compound & space group & system & theory & result \\
\hline
m-hafnium oxide & - & Ca replacing Hf adjacent to Sc replacing Hf (Ca$_\text{Hf}$–Sc$_\text{Hf}$) & HSE06 hybrid DFT & metastable trap level E$_{t}$ − E$_{v}$ (2−/3−) 1.38 eV; metastable trap depth E$_{c}$ − E$_{t}$ (2−/3−) 4.31 eV \\
hexagonal La2O3 & P-3m1 & interstitial O & PBE0 & metastable trap level E$_{t}$ − E$_{v}$ (+/0) 0.91 eV \\